Calculated properties

Within PET-OMat-S+D3(BJ) (machine-learned potential), Ge substituting for Ti in LiNbO3-type MgTiO3 (space group R3c) (1 in 8) is found to have a ΔE_sub of 4.2 eV.